Sc4Pt5In (101) surface (P4/mmm, #123), terminated by a half-occupied layer of PtIn, with ScPt beneath
functional: r2SCAN
WF: 4.04 eV

TbAg2Si2 (001) surface (I4/mmm, #139), Si-terminated, with Tb beneath and, on the other side, terminated by 2 Ag, with Si beneath
functional: r2SCAN
mean E_surf: 1.33 J m-2
half the trace of the mean surface stress tensor (tensile positive): 1.6 N/m

CoGa3 (P42/mnm), dilute Ge solute
functional: r2SCAN
remark: it replaces Ga
ΔH_sol at saturation: 0.50 eV
volume change ΔV: -0.1 Å³ per solute atom

La3Au3Bi4 (100) surface (I-43d, #220), terminated by a half-occupied layer of La2Au2, with 2 Bi beneath
functional: r²SCAN+rVV10
change in distance of the outermost La atoms from the slab midplane on relaxation: -0.43 Å
change in distance of the outermost Au atoms from the slab midplane on relaxation: -0.62 Å

Cu2GeS3 (Imm2, #44), isolated Co solute atom
functional: r2SCAN
remark: it replaces Ge
ΔH_sol at saturation: 0.51 eV
volume change ΔV: -5.9 Å³ per solute atom
solute magnetic moment: 2.1 μ_B

Na2BaMg(PO4)2 (10-10) surface (P-3, #147), terminated by a half-occupied layer of BaMg, with O beneath, from the bulk band edges
functional: HSE06
EA: -1.23 eV

alpha-quartz SiO2, N substituting for O complexed with C substituting for Si (NO–CSi)
functional: HSE06
remark: the host may rearrange around C_Si–N_O(+1)
μ_spin(q = +1): 0 μ_B

K3B6O10Br (R3m, #160), missing Br atom (VBr)
functional: HSE06
ε(+/0) − E_v: 4.70 eV
donor ionization energy (+/0): 1.95 eV
acceptor ionization energy (0/-): 6.27 eV
E_c − ε(0/-): 0.38 eV

SrGa2O4 (P2_1, #4), Sr-on-Ga antisite defect (SrGa), 2a position (0.27, 0.34, 0.2), optimal growth conditions for forming this defect
functional: r²SCAN with HSE06 band edges
remark: further charges may be stable
E_f(q = 0, E_F = E_VBM): 3.11 eV
E_f(q = -1, E_F = E_VBM): 5.18 eV

wolframite-type InVO4 (P2/c), (010) surface, ending in 2 O over V, from the bulk band edges
functional: r2SCAN
EA: 5.53 eV

tetragonal scheelite BiVO4 (I41/a), V vacancy
functional: r²SCAN with HSE06 band edges
ε(-/5-) − E_v: 1.48 eV
E_c − ε(-/5-): 1.81 eV

zircon-type ScVO4 (I41/amd), interstitial V
functional: HSE06
remark: further charges may be stable
zero-phonon line (ZPL) for hole capture at q = +2: 2.46 eV
lattice relaxation energy for hole capture by the +2 charge state: 0.72 eV
⟨ħω⟩ (h⁺ capture, initial q = +2): 79 meV
S (Huang–Rhys, lower bound) for h⁺ capture at q = +2: 9.1
ΔE_b (classical, nonradiative hole capture, q = +2): 1.06 eV
luminescence band maximum for radiative capture of a hole by the defect with charge +2: 1.74 eV